Computed values

We ran hybrid DFT (HSE06) on orthorhombic In6YLa5(010) surface (Immm, orthorhombic) (slab thickness = 7.7 Å) and found that its work function is 3.61 eV.

When monoclinic Sn3Pd4Mg2(110) surface (C2/m, monoclinic) (slab thickness = 7.8 Å) is calculated with r2SCAN+SOC, the work function is 3.90 eV.

When tetragonal PtRu2Ti3(101) surface (P4/mmm, tetragonal) (slab thickness = 8.8 Å) is calculated with hybrid DFT (HSE06), the work function is 3.59 eV.

We ran DFT (r2SCAN) on hexagonal Fe6YSi6(10-11) surface (P6/mmm, hexagonal) (slab thickness = 3.7 Å) and found that its work function is 4.63 eV.

We ran BEEF-vdW on a sheet of rhombohedral Sn2VS6 (R-3, rhombohedral) (layer number N = 1) (remark: doubtful) and found that its work function is 6.52 eV.

We ran DFT (LDA) on a sheet of Ta2WS5Se (Cm) (1 layer) (remark: doubtful) and found that its work function is 6.13 eV.

When a (010) film of CoPtGe (thickness t ≈ 9 Å (ordered-cell indices), Ru substitution at the outermost Co sites) is calculated with DFT (PBEsol), the work function is 4.95 eV.

When a (11-20) film of SnPdSe2 (thickness: approx. 8 Å, indexing: ordered cell) is calculated with mBEEF, the work function is 4.64 eV.

When hexagonal Ni3Rh(0001) surface (P63/mmc, hexagonal) (slab thickness = 4.1 Å) is calculated with DFT (r2SCAN), the work function is 5.04 eV.

We ran DFT (PBEsol) on trigonal Cu3AgTi2(11-20) surface (P3m1, trigonal) (slab thickness = 6.7 Å) and found that its work function is 4.08 eV.

When the (11-20) surface of Ni2AuSn4 (R-3m) (8.4 Å film) is calculated with DFT (PBEsol), the work function is 4.57 eV.

We ran AM05 on tetragonal ZrScS(100) surface (P4/nmm, tetragonal) (slab thickness = 7.2 Å) and found that its work function is 2.82 eV.

When monoclinic Sn5Pd2La4(110) surface (C2/m, monoclinic) (slab thickness = 12.9 Å) is calculated with SOGGA, the work function is 3.80 eV.

When hexagonal AlIrTh(10-10) surface (P-62m, hexagonal) (slab thickness = 6.2 Å) is calculated with DFT (r2SCAN), the work function is 2.73 eV.

We ran DFT (r2SCAN) on a (0001) film of Zn2PdMg4 (thickness t ≈ 7 Å (ordered-cell indices), In substitution at the outermost Mg sites) and found that its work function is 4.55 eV.

When the (110) surface of DyCd (Pm-3m) (10.5 Å film) is calculated with DFT (PBEsol), the work function is 3.36 eV.